Crystal, Space group, Method, Remark, Result
Y3Co6Al2, Im-3m, r²SCAN, -, highest magnetic moment on any atom 1.41 μB; μ_0M 0.44 T; absolute spin polarisation at the Fermi level 41 %; E(lowest non-FM order) − E(FM) 55 meV per magnetic atom
TiMn3RuP4, C2/m, r²SCAN+rVV10, -, highest magnetic moment on any atom 3.24 μB; μ_0M 0.00 T; absolute spin polarisation at the Fermi level 0.00 %; E(lowest non-FM order) − E(FM) -29.7 meV per magnetic atom
Sr2Nb2O5, P4/mmm, r²SCAN, -, highest magnetic moment on any atom 0.26 μB; μ_0M 0.07 T; absolute spin polarisation at the Fermi level 42 %; E(lowest non-FM order) − E(FM) 35 meV per magnetic atom
TiCo8, I4/mmm, r²SCAN, -, highest magnetic moment on any atom 1.80 μB; μ_0M 1.43 T; absolute spin polarisation at the Fermi level 69 %
LiCuMn3Se4, P-43m, r²SCAN, -, highest magnetic moment on any atom 4.25 μB; μ_0M 0.00 T; E(lowest non-FM order) − E(FM) -110 meV per magnetic atom
Mn2Rh2S5, P3m1, r²SCAN+U, -, highest magnetic moment on any atom 4.39 μB; μ_0M 0.00 T; E(lowest non-FM order) − E(FM) -56 meV per magnetic atom
GaCrGeS5, Pnma, r²SCAN+rVV10, the magnetic order is undecided, highest magnetic moment on any atom 2.75 μB; μ_0M 0.20 T; E(lowest non-FM order) − E(FM) 0.0 meV per magnetic atom
Sc4MoN4, P4/nmm, r²SCAN, the magnetic order is undecided, highest magnetic moment on any atom 0.22 μB; μ_0M 0.03 T; absolute spin polarisation at the Fermi level 10 %; E(lowest non-FM order) − E(FM) 0.0 meV per magnetic atom
MnGaO2(BO3), P21/c, r²SCAN+U, -, highest magnetic moment on any atom 2.58 μB; μ_0M 0.49 T; E(lowest non-FM order) − E(FM) 2.5 meV per magnetic atom
Mn2Au3Sb3, P-1, r²SCAN+rVV10, -, highest magnetic moment on any atom 4.18 μB; μ_0M 0.00 T; absolute spin polarisation at the Fermi level 0.00 %; E(lowest non-FM order) − E(FM) -41 meV per magnetic atom
FeAs2O4, P42/mbc, r²SCAN+U+rVV10, -, highest magnetic moment on any atom 3.43 μB; μ_0M 0.00 T; E(lowest non-FM order) − E(FM) -36.6 meV per magnetic atom
CrHf3N5, P-1, r²SCAN, -, highest magnetic moment on any atom 2.36 μB; μ_0M 0.00 T; E(lowest non-FM order) − E(FM) -7 meV per magnetic atom